First-principles data

the (10-11) PdAu2 surface (R-3m, No. 166) (6.1 Å film) was studied in r2SCAN+SOC (remark: doubtful: it includes the strain energy of another functional's geometry), where its γ_surf equals 1.4 J/m2.

Within LDA+U, V substituting for Sn in Ba3Sn2O7 (I4/mmm) (1 in 4) is found to have a total spin moment ms of the cell of 0.998 μ_B and a highest spin moment of any atom of 0.977 μ_B.

Within DFT-PBEsol, Sc2IrNi3 (R-3m) is found to have a unit-cell parameter a of 4.817 Å and a lattice constant c of 12.49 Å.

Within DFT-HSE06, the (11-20) RbNbCl6 surface (R-3m, No. 166) (9.6 Å film) is found to have a mean nearest-neighbour distance of 2.478 Å, a slab thickness d between the centres of the outermost atoms of 8.428 Å and a shortest nearest-neighbor distance of 2.321 Å.

Within DFT-r2SCAN, a neutral zirconium monovacancy in Zr2TaNbTe8 (P-3m1, No. 164) (36-atom cell) is found to have a near-Fermi-level density of states (DOS, window half-width ≈ 0.4 eV) of 0.523 states/eV per atom.

Within DFT-HSE06, chlorine replacing selenium (next to 1 Cd, 2 Pb and 3 Sn) in PbCdSn2Se4 (P2/m, No. 10) (1 in 16) is found to have a calculated highest occupied to lowest unoccupied eigenvalue gap of 0.000 eV.

NiPt7Sn8 (P-3m1, No. 164) was studied in DFT-r2SCAN, where its atomic volume equals 20 A^3/atom.

Within DFT-PBEsol, the (110) ScIrCoSn surface (F-43m, No. 216) (4.4 Å film) (remark: doubtful) is found to have a near-Fermi-level density of states (DOS, window half-width ≈ 0.2 eV) of 0.492 states/eV per atom.

Within r2SCAN+SOC, a neutral Ir vacancy (site 3 of 5) in Nb5Ir7 (Pmm2) (24-atom cell, Ir-rich) (remark: doubtful: it includes the strain energy of another functional's geometry) is found to have a defect formation enthalpy ΔHf of 2.4 eV.

Within DFT-r2SCAN, the (001) IrCo surface (I4_1/amd, No. 141) (5.6 Å film) (remark: doubtful) is found to have a work function φ of 5.2 eV.

Within DFT (LDA), the (010) Ta2Co3Cu3 surface (Cm, No. 8) (5.4 Å film) is found to have a near-Fermi-level density of states (DOS, window half-width ≈ 0.2 eV) of 1.107 states/eV per atom.

RhNiSi4 (R-3m) was studied in PET-OMat-S (machine-learned potential), where its lowest optical-branch frequency at the BZ center (negative for an imaginary mode) equals 80.37 cm^-1.

Sc6Zn5Si (Cmmm, No. 65) was studied in PET-OMAD-S (machine-learned potential), where its compression modulus equals 80 GPa.

Cd2ZnSe3 (P3m1) was studied in DFT-r2SCAN, where its atomic volume equals 27 A^3/atom.

Within r2SCAN+SOC, zinc replacing gallium in AuCu2GaTe4 (I-42m, No. 121) (1 in 4) (remark: doubtful: it includes the strain energy of another functional's geometry) is found to have a ΔE_sub of 0.4 eV.

Within DFT-PBEsol, a (110)-oriented film of Ca2Sn2AsP (about 12 Å thick, with Ba for the outermost Ca) is found to have a near-Fermi-level density of states (DOS, window half-width ≈ 0.2 eV) of 0.271 states/eV per atom.